Simulation summary

Task: estimate the HSE06 with spin-orbit coupling where it matters, over all directions result for GeAsSe (Pnna, No. 52) (carriers: electrons).
Answer: electron effective mass m* 0.50 m₀

Q: What does r2SCAN, without spin-orbit coupling, over all directions give for InF3 (R-3c)?
A: The electron effective mass m* is 0.51 m₀.